DFT results

Task: estimate the PET-MAD-S 1.6+D3(BJ) (machine-learned potential) result for ordered WS1.25Se0.75 (Cm, monoclinic) (Cm ordered phase, 25% dissimilar pairs).
Answer: energy relative to the Cm order with 35% unlike pairs -0.519 meV/atom